We ran HISS on the Ti_Hf defect in o-hafnium(IV) oxide [#29] (total spin moment of 1 μB in the +1 charge state and 0 μB in the 0 charge state) (remark: the same atoms are lower as another defect; such values missed their lab check) and found that its emission FWHM at 0 K for electron capture in charge state +1 is 0.56 eV.

When the Ir_i defect in α-quartz silicon(IV) oxide (N↑ − N↓ equivalent to 0 μB at q = -1 and 1 μB at q = -2, higher-lying local minimum at q = -1) is calculated with DFT (r2SCAN) (remark: such values missed their lab check), the luminescence band width at 0 K for capture of a hole by the defect with charge -2 is 0.56 eV.

We ran DFT (r2SCAN) on S_Si-Ni_i in diamond cubic elemental silicon (N↑ − N↓ equivalent to 0 μB at q = 0 and 1 μB at q = -1, higher-lying local minimum at q = 0) (remark: it has rearranged away from the named sites; such values missed their lab check) and found that its emission FWHM at 0 K for electron capture in charge state 0 is 0.10 eV and its luminescence band width at 0 K for capture of a hole by the defect with charge -1 is 0.09 eV.

We ran HISS on the Cr_Ga defect in wurtzite gallium mononitride (total spin moment of 2 μB in the +1 charge state and 3 μB in the 0 charge state) (remark: such values missed their lab check) and found that its emission FWHM at 0 K for electron capture in charge state +1 is 0.57 eV and its luminescence band width at 0 K for capture of a hole by the defect with charge 0 is 0.52 eV.